DFT results

Pd5P (space group Cmme)
functional: MACE-MPA-0 (machine-learned potential)
remark: without LO-TO splitting
highest zone-center phonon: 245 cm-1

BaCa6 (space group R-3)
functional: SOGGA
calculated band gap: 0.0 eV